First-principles data

| compound | symmetry | system | functional | atomic volume [Å³/atom] |
|---|---|---|---|---|
| Ag3Cu2NiAl2 | Amm2 | - | PET-OMat-S (machine-learned potential) | 14.6 |
| monoclinic ZrTiO₄ | C2/m, monoclinic | - | PBEsol | 12.8 |
| monoclinic CaBaHfZrO₆ | Pm, monoclinic | +2% uniaxial strain along [100] | PBEsol | 14.1 |
| Pt3AlPb2I2 | Imm2 | - | LDA | 24.7 |